Simulation summary

Q: What does TASK give for Ga₂Al₂BN₅ (Imm2)?
A: The mean electron mass is 0.41 m_e.

Task: estimate the GW (G₀W₀@r2SCAN) result for CsK₂BiF₆ (R3) (at 6 GPa).
Answer: computed band gap 7.8 eV

Task: estimate the HSE06 result for Mg₂CdZnO₄ (I4̄2m).
Answer: energy of formation -2.0 eV/atom

Task: estimate the r²SCAN result for CaCu4Cd (F-43m) (on the lattice of CaCu4In).
Answer: computed band gap 0.0 eV

Q: What does PBEsol+DMFT give for V4ZnC2P (P-6m2)?
A: The largest lasting moment of a d shell in the paramagnet is 0.145 μB, the largest instantaneous moment of a d shell is 1.802 μB and the mass enhancement of the quasiparticles is 1.208.

Task: estimate the GGA-PBEsol result for SrHfCuAs₂ (I4̄m2).
Answer: lowest optical phonon at the zone centre (negative if imaginary) 68.72 cm⁻¹

Q: What does SevenNet-0 (machine-learned potential) give for Ce₆IrO₁₂ (R3̄) (remark: without LO-TO splitting)?
A: The top optical phonon is 465 cm-1.

Q: What does optB88-vdW give for K₂InF₅ (P4/mmm)?
A: The volume is 20 Å³/atom.

Q: What does r²SCAN give for Hf2PdAl3 (R-3m)?
A: The energy of formation is -0.7 eV/atom.

Q: What does LDA give for Ba₂SrNa (P4mm)?
A: The volume is 49 Å³/atom.

Task: estimate the r²SCAN result for MgCdZn₂O₄ (I4̄2m).
Answer: hole mass (harmonic mean over directions) 0.744 m_e

Q: What does GGA-PBEsol give for AlGeP (P3m1)?
A: The hole mass (harmonic mean over directions) is 0.160 m_e, the shear modulus (Hill average) is 46.99 GPa, the Young's modulus (Hill average) is 117.8 GPa, the elastic constant C11 is 151.6 GPa and the elastic constant C12 is 48.75 GPa.

Task: estimate the GGA-PBEsol result for CsKLa2O4 (P-6m2).
Answer: volume 19 Å³/atom

Task: estimate the MS1 result for CaCdAgIn (F4̄3m).
Answer: volume 23 Å³/atom

Q: What does GGA-PBEsol give for Be3Zn2SeTe4 (R3m) (-2.25% uniaxial strain along [11-20], other dimensions held)?
A: The energy relative to the unstrained cell is 4.121 meV/atom and the uniaxial stress, positive in tension is -2.579 GPa.

Q: What does r²SCAN give for Mg₂Cu₃Bi (R3̄m)?
A: The energy of formation is 0.0 eV/atom.

Q: What does GGA-PBEsol give for sodium hydroselenide (Cc)?
A: The computed band gap is 2.5 eV.

Q: What does HSE03 give for Mg₅Pd (P6̄2m)?
A: The density of states within about 0.2 eV of the Fermi level is 0.336 states/eV per atom.

Task: estimate the TASK result for MgAl₂Se₄ (I4̄2m).
Answer: mean electron mass 0.39 m_e

Task: estimate the HSE06 result for BaMg₄Pb₂Si (P4/mmm).
Answer: elastic constant C33 65.72 GPa, elastic constant C44 28.35 GPa, Poisson's ratio (Hill average) 0.242, longitudinal speed of sound in a polycrystal 3.860 km/s, transverse speed of sound in a polycrystal 2.253 km/s and elastic Debye temperature 247.8 K

Q: What does HISS give for CaPd₂SiAs (Fmm2)?
A: The density of states within about 0.4 eV of the Fermi level is 0.325 states/eV per atom.

Task: estimate the GGA-PBEsol result for CaZnN (P4₂/mmc).
Answer: energy of formation -0.4 eV/atom

Q: What does r²SCAN give for MgZrIrIn (F-43m) (-1.5% uniaxial strain along [110])?
A: The density is 9.822 g/cm³, the mean distance to the nearest neighbour is 2.840 Å, the shortest distance from Ir to its first shell of neighbours is 2.837 Å, the longest distance from Ir to its first shell of neighbours is 2.868 Å and the mean transverse strain is 0.531 %.

Task: estimate the HSE06 result for Cr3Si-type Nb₃Rh (+2% biaxial strain in the (111) plane, other dimensions held).
Answer: computed band gap 0.0 eV
Measurements on unstrained Nb3Rh (A15, Pm-3n) find a band gap of 0 eV (a metal, no gap).

Q: What does r²SCAN give for Ba4MgSe5 (R-3m) (remark: without LO-TO splitting)?
A: The top optical phonon is 237 cm-1.

Task: estimate the HSE06 result for Na₂TeBr₄I₂ (I4/m) (remark: doubtful).
Answer: mean electron mass 0.25 m_e

Task: estimate the AM05 result for VTa₃Nb₂C₃ (P3m1) (remark: doubtful).
Answer: density of states within about 0.2 eV of the Fermi level 0.340 states/eV per atom

Q: What does LDA give for PtAu₅ (Cmmm) (-1.2% biaxial strain in the (100) plane)?
A: The density of states within about 0.2 eV of the Fermi level is 0.313 states/eV per atom.

Task: estimate the rVV10 result for Bi₃AlSe₆ (R3m) (remark: doubtful).
Answer: mean electron mass 0.17 m_e

Q: What does r²SCAN give for BiSbIn2S6 (Pm)?
A: The hole mass (harmonic mean over directions) is 0.894 m_e and the highest zone-centre vibration of the computed cell is 302.2 cm⁻¹.

Q: What does GGA-PBEsol give for SrNb₂S₆ (C2/m)?
A: The lowest optical phonon at the zone centre (negative if imaginary) is 48.70 cm⁻¹.

Task: estimate the GGA-PBEsol result for Cu₂SiO₄ (I4̄2d) (+1.6% biaxial strain in the (001) plane) (remark: doubtful).
Answer: lowest optical phonon at the zone centre (negative if imaginary) 78.25 cm⁻¹